Calculated properties

DFT-r2SCAN gives cubic hafnium dioxide an energy relative to the P21/c phase of 81.21 meV per atom.